First-principles data

Q: What does GAM give for Cu₁₄ZnIn (space group P4/mmm)?
A: The DOS within ~0.4 eV of EF is 0.280 states/eV per atom.

Q: What does r2SCAN meta-GGA give for the (110) surface of Y3CuZn2 (space group P4/mmm) (9.8 Å film)?
A: The work function is 3.4 eV.

Q: What does DFT (PBEsol) give for a Zr₂TiAl₃(101̄0) slab (space group P6₃/mmc) (4.7 Å film)?
A: The specific surface energy is 1.7 J m-2.

Q: What does N12 give for a W₂Si(010) slab (space group Fddd) (4.2 Å film)?
A: The calculated bandgap energy is 0.0 eV.